DFT results

bimolecular gas-phase abstraction step H + Sn(CH3)4 → Sn(CH2)(CH3)3 + H2 by ωB97X-D3(BJ) => 298 K reaction entropy at 1 bar 50.4 J/(mol K), zero-point energy correction to the reaction enthalpy -10.0 kJ mol⁻¹
vapor-phase ligand metathesis of GaH2(C2H5) with SiH4 giving GaH3 and SiH3CH2CH3 by ωB97X-D3(BJ) => 298 K reaction entropy at 1 bar -1.7 J/(mol K), zero-point energy correction to the reaction enthalpy 0.4 kJ mol⁻¹
protonolysis reaction Si(OCH3)4(g) + PH3(g) → CH3OSi(OCH3)(PH2)OCH3(g) + CH3OH(g) by ωB97X-D3(BJ) => 298 K reaction entropy at 1 bar 28.1 J/(mol K), zero-point energy correction to the reaction enthalpy 5.9 kJ mol⁻¹
gas-phase abstraction Pt(MeCp)(CH3)3 + O → Pt(cyclo[C(CH2)CHCHCHCH])(CH3)3 + OH by ωB97X-D3(BJ) => 298 K reaction entropy at 1 bar 24.3 J/(mol K), zero-point energy correction to the reaction enthalpy -13.4 kJ mol⁻¹
vapor-phase ligand metathesis of Mo(CH2CHCH2)4 with AlCl3 giving Mo(CH2CHCH2)3Cl and Al(CH2CHCH2)Cl2 by ωB97X-D3(BJ) => 298 K reaction entropy at 1 bar 69.5 J/(mol K), zero-point energy correction to the reaction enthalpy -11.0 kJ mol⁻¹
gas-phase reaction between HfF4 and SiHCl yielding the insertion product Hf(SiHClF)F3 by ωB97X-D3(BJ) (remark: an atom bridges the metal and another atom in the product) => 298 K reaction entropy at 1 bar -145.6 J/(mol K), zero-point energy correction to the reaction enthalpy 10.3 kJ mol⁻¹
reaction Al(N(CH3)2)3(g) + Si2H6(g) → Al(N(CH3)2)2(SiH3)(g) + SiH3N(CH3)2(g) by ωB97X-D3(BJ) => 298 K reaction entropy at 1 bar 37.3 J/(mol K), zero-point energy correction to the reaction enthalpy 1.8 kJ mol⁻¹
gas-phase reaction CpMo(CO)2(CH2CHCH2) + BCl3 → CpMo(CO)2Cl + BCl2CH2CHCH2 by ωB97X-D3(BJ) => 298 K reaction entropy at 1 bar 54.6 J/(mol K), zero-point energy correction to the reaction enthalpy -5.0 kJ mol⁻¹
gas-phase silylation reaction VCl4 + Si2Cl6 → V(SiCl3)Cl3 + SiCl4 by ωB97X-D3(BJ) => 298 K reaction entropy at 1 bar 3.7 J/(mol K), zero-point energy correction to the reaction enthalpy -0.5 kJ mol⁻¹
gas-phase protolysis Ru(Me-amd)2(CO)2 + HI → Ru(Me-amd)I(CO)2 + HMe-amd, HMe-amd: N,N'-dimethylacetamidine, Me-amd: N,N'-dimethylacetamidinate by ωB97X-D3(BJ) (ωB97X-V for some structures) => 298 K reaction entropy at 1 bar 48.6 J/(mol K), zero-point energy correction to the reaction enthalpy 14.3 kJ mol⁻¹
protonolysis reaction SiCl3OCH3(g) + CH3OH(g) → SiCl2(OCH3)2(g) + HCl(g) by ωB97X-D3(BJ) => 298 K reaction entropy at 1 bar -25.7 J/(mol K), zero-point energy correction to the reaction enthalpy -8.6 kJ mol⁻¹
vapor-phase ligand metathesis of TiH3Br with AlH3 giving TiH4 and AlH2Br by ωB97X-D3(BJ) => 298 K reaction entropy at 1 bar -2.1 J/(mol K), zero-point energy correction to the reaction enthalpy -0.8 kJ mol⁻¹
protolysis reaction HfI4(g) + HN(CH3)2(g) → Hf(N(CH3)2)I3(g) + HI(g) by ωB97X-D3(BJ) => 298 K reaction entropy at 1 bar 0.6 J/(mol K), zero-point energy correction to the reaction enthalpy -15.4 kJ mol⁻¹
the gas-phase protolysis Rh(hfac)(CO)2 + HCl → RhCl(CO)2 + Hhfac, Hhfac: hexafluoroacetylacetone (enol), hfac: hexafluoroacetylacetonate by ωB97X-D3(BJ) => 298 K reaction entropy at 1 bar 59.2 J/(mol K), zero-point energy correction to the reaction enthalpy 10.4 kJ mol⁻¹
the gas-phase reaction HfI4 + B(OH)(OSiH3)2 → Hf(OB(OSiH3)2)I3 + HI, second reactant: a molecular model of boron's hydroxyl; surface modeled: silica by ωB97X-D3(BJ) (remark: the new group bends back onto the metal, which a surface may not allow) => 298 K reaction entropy at 1 bar -18.8 J/(mol K)